[r2SCAN] Ta5Fe4P4 [No. 87]: crystallographic density D_x = 11.9 g/cm3
[r2SCAN] ZnGa12Al7 [No. 148]: crystallographic density D_x = 5.10 g/cm3
[r2SCAN] CuAu2Zn [No. 139]: crystallographic density D_x = 14.5 g/cm3
[r2SCAN] Ca6Al2N [No. 139]: crystallographic density D_x = 2.08 g/cm3
[r2SCAN] AlVO4 [P2/c]: crystallographic density D_x = 4.32 g/cm3
[r²SCAN+rVV10] GaSnSe3 [No. 36]: crystallographic density D_x = 5.35 g/cm3
[r²SCAN+rVV10] K2ZrCl4F2 [No. 12]: crystallographic density D_x = 2.69 g/cm3
[r2SCAN] Ag2CuPSe4 [I-4]: crystallographic density D_x = 5.57 g/cm3